DFT results

- trigonal Cu3ZnBe2 in P-3m1: WC (remark: doubtful: it includes the strain energy of another functional's geometry) E_mix (ref. BeCu and ZnCu, both Pm-3m) 32.71 meV per atom